DFT results

Q: What does DFT (r2SCAN) give for CdMoN2 (#186)?
A: The reflectance at 589 nm is 37.64 %, the refractive index at 589 nm is 3.488, the extinction coefficient at 589 nm is 1.494, the refractive index at 193 nm is 2.210 and the extinction coefficient at 193 nm is 2.262.

Task: estimate the SOGGA11 result for In2Se (Pn-3m).
Answer: volume 62 Å³ per atom

Q: What does DFT (r2SCAN) give for MnNi2 (#12)?
A: The lattice constant a is 4.321 Å, the lattice constant b is 7.666 Å, the lattice constant c is 2.545 Å, the density is 8.363 g/cm³, the mean distance to the nearest neighbour is 2.497 Å and the β of the conventional cell is 125.7 °.

Q: What does r²SCAN+D3(BJ) give for ordered SbGaS0.5Se2.5 (#8) (ε_[001] = +1.5%, uniaxial)?
A: The energy relative to the unstrained cell is 1.051 meV/atom and the uniaxial stress, positive in tension is 0.966 GPa.